BaRuTaO₆ (P312) by r2SCAN -> B/G ratio 2.56, speed of sound (longitudinal) 4.92 km/s, S-wave velocity V_S 2.49 km/s, average sound velocity 2.79 km/s, Debye characteristic temperature 334 K, lower limit of lattice thermal conductivity 0.89 W/(m·K)
Mg2Pt2Al (Immm) by r2SCAN -> optical dielectric constant (real part, 633 nm) -5.4, optical dielectric constant (imaginary part, 633 nm) 4.8
Mg₂Cu₉In (R3̄m) by r2SCAN (remark: metallic, and in good metals electrons carry most of the heat) -> B/G ratio 3.67, speed of sound (longitudinal) 4.60 km/s, S-wave velocity V_S 2.06 km/s, average sound velocity 2.32 km/s, Debye characteristic temperature 288 K, lower limit of lattice thermal conductivity 0.84 W/(m·K)
FrScO2 (Pna21) by r2SCAN -> enthalpy of formation -2.87 eV per atom